Computed values

Within ωB97M-V//r2SCAN+rVV10, tricarbonyl(trimethylenemethane)ruthenium adsorbed on a full inhibitor layer of benzotriazole (bound by benzotriazole + NH2* → C6H4N3* + NH3; 3.4 per nm²), less one molecule per cell, on amorphous Si3N4 with 4.3 NH2 and 4.3 NH per nm² (1.16 nm² cell) (remark: not checked against measurements; one patch of a glass that a learned potential made; the slab has a lower form) is found to have a molecular adsorption energy (negative if bound) of -0.82 eV. Within DFT-r2SCAN, ZrO2:Mn (Pca2₁, 6.25% cation-site substitution, 3.12% of O sites vacant for charge balance) (stress-free, one quasi-random Zr30Mn2O62 cell, uniform polarization reversal with the polar and spacer layers swapping roles) (remark: not checked against measurements) is found to have a switching barrier of 46.8 meV per formula unit, an energy of the reversed state relative to the start, with the dopants left in place of 38.8 meV per formula unit and a spontaneous polarization (half the charge switched along c) of 45.2 μC/cm². The reaction Ta-N + HF → Ta-F + H-N of one molecule with one Ta-N bond in Ta3N5 (amorphous) (at one 1.91 Å bond picked as typical, with the attacked Ta bonded to 5 N, and the leaving N to 3 Ta at angles of 118° and 127° to the bond, before the molecule comes) was studied in r2SCAN+rVV10 (remark: a learned potential made the glass), where its Bader charge of the attacked Ta equals 2.53 e and its Bader charge of the leaving N equals -1.55 e. Within CCSD(T)//ωB97X-D3(BJ), the gas-phase ion-pair formation e⁻ + SeCl(OiPr) → Se(OiPr)⁺ + Cl⁻ + e⁻ (remark: not checked against measurements) is found to have a thermochemical threshold energy at 0 K of 7.51 eV. SrTl (space group No. 221) (r2SCAN structure) was studied in r2SCAN + SOC + Boltzmann transport with a constant relaxation time (remark: the same calculation in r2SCAN missed its lab check on Hall coefficients for a constant mean free path), where its ordinary weak-field Hall coefficient at 295 K (negative if electron-like) equals 0.106 ×10⁻¹⁰ m³/C. gaseous IrMeF3 (name: trifluoro(methyl)iridium) was studied in ωB97X-D3(BJ) (remark: a ground state's spin is unsure), where its lowest Hirshfeld spin population on one F atom equals 0.22 and its highest Hirshfeld spin population on one F atom equals 0.25. Within DFT-HSE06, a tin-vacancy complex in silicon (charge +1, spin 1/2, about C2h symmetry, nucleus: Si with 3 Si at 2.35 to 2.39 Å and 1 Sn at 2.87 Å, with the most spin, mean of 2 alike) (remark: sensitive to the k-mesh; the isotropic part lacks core polarization) is found to have a principal ²⁹Si hyperfine value (smallest in size) of -127 MHz, a principal ²⁹Si hyperfine value (middle in size) of -128 MHz and a principal ²⁹Si hyperfine value (largest in size) of -198 MHz. the electron-induced dipolar dissociation of gaseous WHCl into Cl⁻ and WH⁺ was studied in r2SCAN-D4//ωB97X-D3(BJ) (remark: not checked against measurements), where its thermochemical threshold energy at 0 K equals 9.03 eV.